Within rev-vdW-DF2, an ordered monolayer of the sulfonic acid C12H26O3S (R-SO3H → RSO3* + H*, R = dodecyl, H* on a surface anion) on bare α-Al2O3(1-102) (2.74 molecules per nm², 2 per cell) (remark: not checked against measurements) is found to have a reaction energy per molecule (from the uncoated surface and the gas, negative if favourable) of -4.17 eV and a reaction energy per area (from the uncoated surface and the gas, negative if favourable) of -11.4 eV/nm².